Calculated properties

1. L21 Co₂NbAl: DFT (r2SCAN) theoretical density 7.56 g/cc, E_compound − E_competing phases -123 meV per atom, atomization energy per atom 5.31 eV/atom, density of states at the Fermi level 0.20 per eV per atom